Calculated properties

With LDA, we obtain for a (0 0 1)-oriented surface of GaAl<sub>2</sub> (#139) (d<sub>slab</sub> = 17.6 Å) (remark: doubtful: it includes the strain energy of another functional's geometry) a surface energy of 1.12 J/m².

With PBE, we obtain for a (11-20)-oriented surface of BeGePAs (#160) (d<sub>slab</sub> = 7.6 Å) a surface energy of 0.75 J/m².

With r2SCAN+D3(BJ), we obtain for a (1 0 0)-oriented surface of KLaHf<sub>2</sub>O<sub>6</sub> (#121) (d<sub>slab</sub> = 11.4 Å) a surface energy of 1.47 J/m².

Calculations on the (001) surface of NbSeBr (F-43m) (5.2 Å film) with PBEsol yield a surface energy of 0.31 J/m².